Computed values

We ran r2SCAN+U on MgCoCrO4 (space group Imma) and found that its formation energy is -2.19 eV/atom. We ran HSE on half-Heusler LiBeAs and found that its computed band gap is 1.53 eV. We ran r²SCAN on Co6P (space group P4/mmm) and found that its volume is 11.1 Å³/atom. We ran r²SCAN on Sc3TaOs2Cu (space group I4mm) and found that its net magnetic moment is 0.00 μB/atom.